{"formula": "Al(NMe2)3 adsorbed on hydroxylated monoclinic HfO2(-111), with 2.3 terminal OH and 2.3 bridging OH per nm²", "case": "coverage 0.76 per nm², intact", "xc": "r2SCAN+rVV10", "shortest bond from adsorbate N to surface Hf [Å]": 2.37, "shortest bond from adsorbate Al to surface O [Å]": 1.81, "largest change in Al-N bond length on adsorption [Å]": 0.188, "largest change in C-N bond length on adsorption [Å]": 0.042}